A surface C atom (bonded to 3 H, and to B of the adsorbate; 0.5 Å below the adsorbate-free surface's top heavy atom) beside reacted BH3 (turned into CH6B (with CH3 from the slab, on Si)) on α-cristobalite SiO2(101) with 2.4 OSiMe3 and 2.4 OH per nm² (coverage 0.61 per nm²) was studied in r²SCAN on r²SCAN+rVV10 geometries (remark: one of several forms of this termination; other products may be lower), where its net Bader charge of the carbon atom in the ground state equals -0.57 e and its q_Bader(C) with the core hole (hole charge included) equals -1.32 e.